Calculated properties

Task: estimate the ωB97X-D3(BJ) result for gaseous HfCp2(OMe)2⁻ (doublet, anion of: bis(cyclopentadienyl)dimethoxohafnium) (remark: more diffuse functions might bind the anion more; the ion is at best metastable).
Answer: widest Cp-Hf-O bond angle 108 deg and bond angle ∠(O–Hf–O) 84 deg